{"formula": "(10-10) Al2 Mo3 W3 surface", "sg": "R32, rhombohedral", "case": "6.0 Å film", "xc": "LDA", "computed Eg [eV]": 0.00}
{"formula": "In1 N8 Sc5 Y2", "sg": "C2/m, monoclinic", "case": "neutral Sc vacancy (site 3 of 3), 32-atom cell", "xc": "GGA-PBEsol", "remark": "doubtful", "total spin moment ms of the cell [μ_B]": 1.021}
{"formula": "Al1 Ga2 Ni1", "sg": "P2_1/m, monoclinic", "case": "neutral Al vacancy, 24-atom cell, from the pure elements", "xc": "PET-OMat-S (machine-learned potential)", "E_form [eV]": 0.72}
{"formula": "Al1 Pb2 Zr5", "sg": "C2/c, monoclinic", "case": "Sn dopant on an Al site, 1 in 4", "xc": "HSE", "substitutional energy [eV]": -0.38}
{"formula": "Ge2 S3 Se5 Sn2", "case": "Ga dopant on a Ge site (next to 2 S and 4 Se) in a sheet, 1 in 4", "xc": "HSE", "remark": "doubtful", "workfunction [eV]": 6.61}
{"formula": "ScAgGa", "sg": "Immm", "case": "(100) surface, 8.9 Å film", "xc": "GGA-PBEsol", "workfunction [eV]": 4.38}
{"formula": "(100) Bi1 S4 Sr3 surface", "sg": "I4/mmm, tetragonal", "case": "6.0 Å film", "xc": "HSE", "computed Eg [eV]": 0.00}
{"formula": "Se1 Si3 Te3 Y8", "sg": "R-3m, rhombohedral", "case": "neutral Y vacancy (6-fold site), 30-atom cell", "xc": "optPBE-vdW", "near-Fermi-level density of states (DOS, window half-width ≈ 0.4 eV) [states/eV per atom]": 0.478}